DFT results

When an Ag<sub>Cu</sub>[0] center (site 1 of 2) in AgCu<sub>4</sub>F<sub>8</sub> in No. 12 (periodic cell with 26 atoms) is calculated with DFT-HSE06 (remark: doubtful: the average over energy may be far from the value at the Fermi level itself, and can even change the other way), the mean density of states in a window of roughly ±0.4 eV centred on E<sub>F</sub> is 0.200 states/eV per atom and the DOS spin polarization near E<sub>F</sub> is -100 %.

We ran DFT-r2SCAN on Ba<sub>2</sub>InO<sub>3</sub>F(100) in No. 129 (film thickness 6.2 Å) and found that its calculated minimum vertical band gap is 2.050 eV.

When a Pt<sub>Ni</sub> center in CdNiC<sub>2</sub>O<sub>6</sub> in No. 148 (1 out of 7) is calculated with LDA+U, the net spin magnetic moment per cell is 12 μ_B and the largest single-site spin moment (m<sub>max</sub>) is 1.742 μ_B.

When In substituting for Sn in Ca2Pt2Sn in C2/m (1 in 6) is calculated with DFT-HSE06, the substitutional energy is 0.25 eV.

We ran optB88-vdW on a Si<sub>Cu</sub>[0] center in ZrTiCu<sub>2</sub>Si<sub>4</sub> in No. 99 (periodic cell with 32 atoms) and found that its mean density of states in a window of roughly ±0.4 eV centred on E<sub>F</sub> is 0.268 states/eV per atom.

When a Va<sub>Hf</sub>[0] center in hafnon (HfSiO<sub>4</sub>) (periodic cell with 36 atoms) is calculated with DFT-PBEsol, the net spin magnetic moment per cell is 1.975 μ_B and the largest single-site spin moment (m<sub>max</sub>) is 0.243 μ_B.

We ran DFT-r2SCAN on O substituting for N (site 4 of 4) in ZrTi2N3 in P-3m1 (1 in 24) and found that its mean density of states in a window of roughly ±0.4 eV centred on E<sub>F</sub> is 0.377 states/eV per atom.

We ran DFT-HSE06 on a Ga<sub>Zn</sub> center in Ca<sub>5</sub>ZnO<sub>6</sub> in No. 12 (1 out of 4) and found that its substitutional energy is 1.32 eV.

When the (100) surface of La2Sc2BiSb in I4mm (6.8 Å film) is calculated with vdW-DF3-opt2, the mean density of states in a window of roughly ±0.2 eV centred on E<sub>F</sub> is 1.692 states/eV per atom.

We ran DFT-r2SCAN on Nb4MnMo in P2/m and found that its mean density of states in a window of roughly ±0.4 eV centred on E<sub>F</sub> is 0.663 states/eV per atom.

We ran DFT-HSE06 on Ga<sub>2</sub>Al<sub>5</sub>GeSb<sub>8</sub> in No. 5 (long dopant–dopant distance) (remark: doubtful: it includes the strain energy of another functional's geometry) and found that its pair interaction energy (negative = attractive) is -0.078 eV.

When a Mg<sub>Ge</sub>[0] center (8-fold site) in BaMg<sub>4</sub>Ge<sub>3</sub> in No. 123 (32-atom cell, chemical potentials of the pure elements) is calculated with DFT (LDA) (remark: doubtful: it includes the strain energy of another functional's geometry), the formation energy E<sub>f</sub> is 2.11 eV.